[HSE06] monoclinic HfO2, carbon-magnesium pair (C_{O}–Mg_{Hf}), charge +1, spin 1/2, on the O site with 3 Hf at a mean 2.08 Å, about C1 symmetry, nucleus: O with 4 Hf at 2.12 to 2.27 Å and 1 O at 2.42 Å, 2.47 Å from the atom with the most spin: isotropic ¹⁷O hyperfine coupling a = -9.69 MHz, axial ¹⁷O hyperfine coupling b (A∥ = a + 2b) = -2.94 MHz, quadrupole coupling eQVzz/h of ¹⁷O = -1.00 MHz, field-gradient asymmetry η = 0.72, net spin on the atom (in its Voronoi cell) = 0.021 electrons, net s spin on the atom (in its PAW sphere) = 0.001 electrons
[r2SCAN-D4/SMD//B3LYP-D4] the aqueous cleavage of the In-O bond of In(OH)2(H2O)-OSn(OH)3 (a cluster model of an oxide of In, Ga, Zn or Sn, such as IGZO or ITO) by HF2⁻, 3 further explicit waters, etchant at 1 mol/L, a path on which the metal first binds the new group (remark: this method missed its lab check; includes the metal's uptake of water; the metal may hold too few waters; forms with a further bridge, which can be much lower, were left out): Gibbs energy of the reactant complex relative to the separated reactants (25 °C) = -107.7 kJ/mol, Gibbs energy of the first transition state relative to the separated reactants (In-F forms and H transfer, 25 °C) = -89.2 kJ/mol, Gibbs energy of the first intermediate relative to the separated reactants (with the bond whole and a new group other than water on the metal, 25 °C) = -134.8 kJ/mol, Gibbs energy of the second transition state relative to the separated reactants (In-F forms and In-O breaks, 25 °C) = -103.9 kJ/mol, Gibbs energy of the second intermediate relative to the separated reactants (with the bond whole and a new group other than water on the metal, 25 °C) = -159.1 kJ/mol, Gibbs energy of the third transition state relative to the separated reactants (In-O breaks, 25 °C) = -107.3 kJ/mol
[HSE06 on r2SCAN geometries] amorphous In-Ga mixed oxide with a molar In-to-Ga ratio of 2:1, In atom (bonded to 6 O; 3.22 Å from the defect) at an O vacancy holding two H (charge +2; as one H on metal and a hydroxyl; the missing O was bonded to 2 In and 2 Ga; nearest metals Ga at 1.9 Å, In at 2.2 Å, In at 2.3 Å, Ga at 3.3 Å and Ga at 3.5 Å) (remark: such values missed their lab check, which had only other elements; a learned potential made the glass): quadrupole coupling C_Q of ¹¹⁵In = 334 MHz
[harmonic transition-state theory on r2SCAN+rVV10//rev-vdW-DF2] reaction Rh(C2H4)2(Cp)* → Rh(C2H4)2* + (Cp)* on Rh(111) precovered with 1.3 (Cp) per nm², 1.57 nm² cell (remark: the same calculation in rev-vdW-DF2 missed its lab check on clean surfaces' barriers; the path may rise further; any barrier to entering the layer is left out; only an estimate, as no saddle converged; the slab's lower magnetic state isn't used; may be too fast, as any rise to the separated fragments isn't counted): log10 of the reaction probability per collision from the gas (300 °C, if the layer doesn't block it) = 0.0